Formula & Symmetry & Case & Method & Remark & Result \\
\hline
W & Im-3m & Sn on W's site at the top of the slip by 1/2[1-11] on (110) & RPBE on r2SCAN geometries & not checked against measurements & segregation energy (on the site nearest the fault plane, negative if bound) -0.908 eV \\
initially bare wurtzite ZnO(10-10), after replacing 4.5 O per nm² by 2 F each & - & removal of one surface atom as ZnF2(g), 1.34 nm² cell & RPBE//r2SCAN+rVV10 & not checked against measurements; an upper bound & removal energy (at the easiest site found, with any ligands taken from the surface) 2.05 eV \\
gaseous (2,4-dimethylpentadienyl)(ethylcyclopentadienyl)ruthenium (Ru(EtCp)(dmpd)) & - & C atom (bonded to 3 C and Ru; C-C 1.42 to 1.50 Å, C-Ru 2.23 Å), isolated molecular species & r2SCAN ΔSCF on r2SCAN+rVV10 geometries & its lab check passed, but lacked some of these elements & core-level C 1s binding energy (from the vacuum level, calibrated to one measured line) 290.13 eV; core-level C 1s binding-energy shift (relative to C bonded to 4 H in gaseous CH4) -0.71 eV; initial-state part of the C 1s shift (relative to C bonded to 4 H in gaseous CH4) 1.19 eV; final-state (screening) part of the C 1s shift (relative to C bonded to 4 H in gaseous CH4) -1.90 eV \\
the gas-phase reaction Al(CH3CH(CH2)CH3)2(hfac) → Al(CH3CH(CH2)CH3)(hfac)(CH3) + CH3CHCH2 & - & hfac: hexafluoroacetylacetonate & transition-state theory on ωB97M-V//PBE0-D3(BJ) with Lindemann falloff & this method missed its lab check on main-group rates & log10 of the rate constant in s⁻¹ (300 °C, in 100 Pa of N2) -7.5 \\
O vacancy near the o-Hf0.5Zr0.5O2(100)/a-SiO2 interface & - & 1.8 Å into the amorphous SiO2 from interface 1, total charge 0, reaction: Si-Si + H2 → Si-H + H-Si & DFT (r2SCAN) & one path at one site in one model; not checked against measurements & forward barrier 2.34 eV \\
amorphous HfO2 film surface with an areal OH density of 6.7/nm² & - & reaction O-H* + MoOF4 → O-MoF4(OH)*, supercell area of 1.19 nm² & HSE06-D3(BJ)//r2SCAN+rVV10 & not checked against measurements; one patch of a glass that a learned potential made; other bonds change too & reaction energy (from the separated reactants to the adsorbed products) -1.14 eV \\
TiO2 anatase & - & pseudomorphic (001) layer, equibiaxial strain -1%, crystal symmetry I41/amd & DFT (PBEsol) & not checked against measurements & theoretical band gap 2.2 eV \\
Ge in place of one Co atom in the top plane of the ferromagnetic Co(0001) surface & - & - & rev-vdW-DF2 & this method missed its lab check on pure metals & substitution energy (Ge taken from solid Ge, Co returned to ferromagnetic solid Co) -1.33 eV; segregation energy (from the like site 4.0 Å deep, negative if this site is favored) -1.08 eV \\
GeSi3 & P-4m2 & Sn on Ge's site, an ordered alloy, with the pure elements as reservoirs & rev-vdW-DF2 with HSE06 band edges & not checked against measurements & formation energy with Fermi level in mid gap 0.61 eV; most stable charge with Fermi level in mid gap 0.00 e \\
gaseous ScCp2(OMe) & - & - & PBE0-D3(BJ) & - & shortest Sc-C distance (centre to ligand) 2.474 Å; longest Sc-C distance (centre to ligand) 2.497 Å; Sc-O distance (centre to ligand) 1.887 Å; intrinsic atomic orbital charge on the central Sc 1.34 e; Bader charge on the central Sc 1.90 e \\
amorphous In-Ga-Zn-O (In:Ga:Zn = 2:1:1) & - & O atom (bonded to 2 In and 1 Ga; 2.92 Å from the defect) at interstitial H (charge +1; as a hydroxyl; nearest metals In at 2.4 Å, In at 2.5 Å, Ga at 2.6 Å, In at 2.8 Å and In at 3.0 Å) & LAK on r2SCAN geometries & such values missed their lab check; a learned potential made the glass & quadrupole coupling C_Q of ¹⁷O 3.52 MHz \\
hydroxylated SiO2(101) in the α-cristobalite phase with 4.9 single (Q³) silanol sites per nm² & - & bis(ethylcyclopentadienyl)ruthenium adsorbed on a full inhibitor layer of (dimethylamino)trimethylsilane (bound by SiMe3(NMe2) + H* → SiC3H9* + C2H7N; 2.5 per nm²), supercell area of 1.63 nm² & r2SCAN+rVV10 & not checked against measurements & molecular adsorption energy (negative if bound) -0.63 eV \\
SiH3OC(CH3)(CHC(CH3)(O)) adsorbed on the silicon-terminated (011) surface of PtSi (indexed with b < a < c) & - & - & rev-vdW-DF2 & a lower, chelated state may have been missed & shortest bond from adsorbate O to surface Si 1.67 Å; shortest bond from adsorbate C to surface Si 1.98 Å; longest C-C bond length within the adsorbate 1.53 Å; longest C-O bond length within the adsorbate 1.44 Å; O-Si bond length within the adsorbate 1.66 Å; longest Si-H bond length within the adsorbate 1.50 Å \\
O dangling bond (backed by one Si) with Cl in place of the O near the interface of SiO2 on Si(001) (model 3) & - & z = 5.4 Å into amorphous SiO2, with z = 0 at interface 1 & DFT (r2SCAN) & one site in one model; not checked against measurements & passivation reaction energy (negative if exothermic) exchanging atoms with Cl2 molecules and O2 molecules (Fermi level at mid-gap of Si) -0.42 eV \\
interstitial H near the interface of SiO2 on Si0.5Ge0.5(001) strained to Si & - & 1.8 Å into the amorphous SiO2 from interface 1, bonded to 1 Si at charge +1, bonded to 1 Si at charge -1 & TASK & one site in one model; one charge is only metastable; the same calculation in HSE06 missed its lab check & transition level above valence band of Si0.5Ge0.5 (+1/0) -0.59 eV \\
amorphous In-Ga-Zn-O (In:Ga:Zn = 1:3:2) & - & In atom (bonded to 5 O at 2.05 to 2.25 Å), quenched structure 5, no defects & r2SCAN with semicore states & such values missed their lab check, which had only other elements; a learned potential made the glass; the sign means little, as η is near 1 & quadrupole coupling C_Q of ¹¹⁵In 272 MHz \\